First-principles data

ordered ZnTe<sub>0.5</sub>S<sub>0.5</sub> in Pmc2<sub>1</sub> / HSE06 (remark: doubtful: it includes the strain energy of another functional's geometry) / mixing energy relative to ZnS and ZnTe in the P63mc structure 46.02 meV atom⁻¹